With PBEsol, we obtain for the band of the skeletal bend at Si bonded to four O (mixed with the skeletal bend at O bonded to C and Si; rock of CH3 bonded to C; the higher in wavenumber of 2 such; one mode per cell) at the reacting site after the step O-H* + Si(OEt)4 → O-Si(OEt)3* + EtOH on amorphous InGaZnO4 with 6.9 OH per nm² (1.2 nm² cell) (remark: such values missed their lab check in r2SCAN+rVV10; one small patch, and a learned potential made the glass; the product may have lower forms) a harmonic frequency of 474 cm^-1.
Calculations on a defect pair of a Sc atom occupying a Hf lattice site and a Sr atom occupying a Hf lattice site (Sc_Hf–Sr_Hf) in ordered Hf0.5Zr0.5O2 (No. 7) (polar orthorhombic phase, Hf and Zr in alternate (001) planes, charge 0, spin 1/2, about C1 symmetry, nucleus: Hf with 7 O at 2.02 to 2.24 Å, 2.1 Å from the atom with the most spin) with HSE06 (remark: a lower, rearranged state exists; the isotropic part lacks core polarization) yield a ¹⁷⁷Hf HFC principal value Aii (lowest in magnitude) of -23.9 MHz, an intermediate-magnitude principal value of the ¹⁷⁷Hf hyperfine tensor of -25.3 MHz and a ¹⁷⁷Hf A-tensor eigenvalue of largest magnitude of -27.1 MHz.
Calculations on an In atom (bonded to 5 O; 3.44 Å from the defect) at interstitial H (charge +1; as a hydroxyl; nearest metals In at 2.4 Å, In at 2.6 Å, In at 2.7 Å, In at 2.9 Å and In at 3.0 Å) in amorphous In2O3 (a-In2O3) with HSE06 on r2SCAN geometries (remark: such values missed their lab check, which had only other elements; a learned potential made the glass) yield a ¹¹⁵In quadrupolar coupling constant C_Q of 240 MHz.
Calculations on a perovskite SrZrO3 supercell of 8 formula units with 1 Sr replaced by Bi and another 1 by Na (stress-free P1 cell, most stable ordering found, pseudocubic frame with a ≤ b ≤ c) with PBEsol on r2SCAN+rVV10 geometries (remark: not checked against measurements; functionals give different space groups) yield an average oxygen Born charge along a of -2.85 e, an avg. O Born effective charge (BEC, bb component) of -2.80 e and an average Born effective charge of O along the c axis of -2.79 e.
Calculations on solid Mn(C13H19)(CO)2 (C13H19 has SMILES C=CCCc1c(C)c(C)c(C)[c-]1C) (molecular crystal, P21/c symmetry, primitive-cell Z = 4, hypothetical structure with the Re analogue as template) with rev-vdW-DF2 yield a ⟨Mn–C⟩ of 2.062 Å, an intermolecular d_min(O···H) of 2.39 Å, a shortest intermolecular hydrogen–hydrogen contact distance of 2.12 Å and an intermolecular d_min(C···H) of 2.77 Å.
With rev-vdW-DF2, we obtain for the reaction Hf(CpH)Cl* → HfCl* + CpH* on Hf/N-terminated HfN(100) (remark: this method puts whole depositions too far uphill) a ΔE of reaction with adsorbates at infinite separation of 1.09 eV.
With r²SCAN, we obtain for a V_O–F complex near the m-HfO2(001)/a-SiO2 interface (d = 0.5 Å from interface 2 into m-HfO2) (remark: one site in one model; includes a wider rearrangement of the stack; not checked against measurements) a passivation reaction energy (negative if exothermic) exchanging atoms with F2 molecules (Fermi level at mid-gap of monoclinic HfO2) of -5.55 eV and a passivation reaction energy (negative if exothermic) from HF, releasing 1/2 H2 (Fermi level at mid-gap of monoclinic HfO2) of -2.73 eV.
Calculations on the gas-phase dissociation S(OtBu)2 → S(OtBu) + OtBu with PBE0-D3(BJ)//ωB97X-D3(BJ) (remark: not checked against measurements) yield a BDE at 0 K of 2.63 eV.
Calculations on diffusion of boron along a Σ7 (321)[-111] symmetrical tilt grain boundary in face-centered cubic rhodium with RPBE (remark: the same calculation in r2SCAN missed its lab check) yield an activation energy for diffusion along [-111] (including any defect formation energy) of 1.01 eV, an activation energy for diffusion along [1-45] (including any defect formation energy) of 1.56 eV, a change in diffusion activation energy from bulk to boundary (direction of lowest activation energy) of -1.03 eV and a difference between grain-boundary and bulk activation energies plus segregation energy (lowest-barrier direction) of -1.96 eV.
With r²SCAN, we obtain for Si on one Ru site paired with Cl displaced from the center of a second, vacant Ru site in Ru (ruthenium metal) (No. 194) (96-site supercell, pair separation 3.70 Å, lattice-site separation 4.27 Å, 3 common host neighbors, Cl coordinated by 3 Ru) a shortest Cl-Ru interatomic distance of 2.28 Å and a displacement of Cl from the ideal lattice site of 0.57 Å.
Calculations on interface diffusion of Pd along the Cu(111)‖3C-SiC(111) coincidence interface (Si-terminated 3C-SiC) (coincidence-site match of 13:9 surface cells, θ = 13.9°, SiC strain -1.4%, -1.4%) with r²SCAN (remark: this method missed its lab check; an idealized interface) yield a relative energy of substitutional Pd, referenced to the most stable Pd state there of 0.00 eV and an excess energy of the Pd_Cu–V_Cu defect complex over the most favorable Pd state there of 0.94 eV.
With ωB97M-V/SMD//B3LYP-D4, we obtain for F⁻-mediated splitting of SiH2(GeH3)-GeH3 (SiGe model cluster) at its Si–Ge bond under aqueous conditions (4 extra explicit H2O, [etchant] = 1 M, associative pathway) (remark: this method missed its lab check) a G(product complex) − G(separated reactants) at 25 °C of -17.7 kJ/mol.
Calculations on a surface Hf atom (bonded to 6 O, and to N of the adsorbate; 1.8 Å below the adsorbate-free surface's top heavy atom; one of 2 alike) beside the adsorbed product of the step O-H* + ZrCp(NMe2)3 → O-Zr(C5H5)(NMe2)2* + HNMe2 on hydroxylated monoclinic HfO2(-111), with 2.3 terminal OH and 2.3 bridging OH per nm² (coverage 0.76 per nm²) with PBEsol ΔSCF on r2SCAN+rVV10 geometries (remark: its lab check passed, but had no case like this; the product may have lower forms; less sure for a transition metal in a compound) yield a ΔBE(Hf 4f7/2) vs. the substrate peak of -0.01 eV.
Calculations on an O atom (bonded to 2 In, 1 Ga and 1 Zn; 3.26 Å from the defect) at interstitial H (charge -1; as a hydroxyl; nearest metals Ga at 2.5 Å, In at 2.7 Å, In at 2.8 Å, In at 3.2 Å and Ga at 3.2 Å) in amorphous In-Ga-Zn oxide (In:Ga:Zn = 1:4:1) with r²SCAN (remark: not checked against measurements; a learned potential made the glass; metals trap two of the electrons, and in HSE06 such forms are almost never as stable as charge +1; without the cell's charged background, about 0.2 eV higher per unit of positive charge; with the core hole its sign may differ) yield an initial-state O 1s core-level binding energy shift relative to the O average in the defect-free film of 0.18 eV and an initial-state O 1s core-level shift (CLS) from the same atom's binding energy in the pristine structure of -0.11 eV.
Calculations on a C atom (in C5O5W; bonded to O and W, and to Cu of the surface; one of 2 alike) of the adsorbed product of the step W(CO)6 → W(CO)5* + CO* on clean Cu(111) (coverage 1.14 × 10¹⁴ cm⁻²) with RPBE ΔSCF on r2SCAN+rVV10 geometries (remark: its lab check passed, but had no case like this; the product may have lower forms) yield a C 1s core-level binding energy relative to EF (calibrated against one experimental peak) of 285.82 eV.
With CCSD(T)//ωB97X-D3(BJ), we obtain for the gas-phase dissociative ionization e⁻ + GeMe3(O2CH) → GeMe3⁺ + O2CH + 2 e⁻ (remark: not checked against measurements) a thermochemical threshold at 0 K of 11.08 eV.